| Crystal | System | Method | Effective coordination number of N | Mean bond length of N [Å] |
|---|---|---|---|---|
| rock-salt GaN co-doped with 16.7 at.% Zn and 16.7 at.% Sn (cation basis) | fully relaxed, single Ga32Zn8Sn8N48 SQS | r2SCAN+rVV10 | 5.8 | 2.138 |
| rock-salt AlN co-doped with 12.5 at.% Be and 12.5 at.% Hf (cation basis) | fully relaxed, single Al36Be6Hf6N48 SQS | r2SCAN+rVV10 | 5.2 | 2.007 |